formula & system & method & principal component of A(¹⁷O) with the smallest absolute value [MHz] & ¹⁷O principal hyperfine coupling constant (middle by magnitude) [MHz] & ¹⁷O principal hyperfine coupling constant (largest in magnitude) [MHz] & core-polarisation term of the isotropic ¹⁷O HFCC [MHz] \\
\hline
monoclinic HfO₂ & Cr_Hf, charge +1, spin 1/2, about C1 symmetry, nucleus: O with 1 Cr at 1.77 Å and 2 Hf at 2.15 to 2.19 Å, 1.77 Å from the atom with the most spin & HSE06 & 10.8 & -21.0 & 21.7 & 0.58 \\